First-principles data

We ran r2SCAN on a neutral vacancy on the Sr sublattice in strontium zinc germanide SrZn2Ge2 [I4/mmm] (Sr-rich chemical potentials) and found that its ΔEf without atomic relaxation is 2.73 eV.
We ran HSE06 on a random alloy of Y0.35In0.65TaO4 [P2/c] and found that its calculated electronic band gap Eg with SOC included is 5.40 eV and its calculated direct gap Eg^dir is 5.66 eV.
We ran r2SCAN+rVV10 on a substitutionally disordered alloy of PdSSe [Pbca] and found that its mixing energy per atom (ΔE_mix) is 11.6 meV atom⁻¹, its regular-solution coefficient of the mixing energy is 0.070 eV per shared site, its crystal density is 5.85 g/cm3 and its deviation from Vegard's law, (V − V_Vegard)/V_Vegard is 0.6 %.
We ran r2SCAN on a LaRuBN(110) slab [P4/nmm] (terminated by half a plane of Ru, with LaBN beneath) and found that its work function φ is 2.83 eV.